| crystal | space group | functional | remark | adsorption energy of Cl less that of OH by RPBE [eV] |
|---|---|---|---|---|
| ScZn11Al | C2/m | RPBE | −0.52 eV on another face | -0.296 |
| Ti3S | Cmcm | RPBE | −0.05 eV on another face | -0.421 |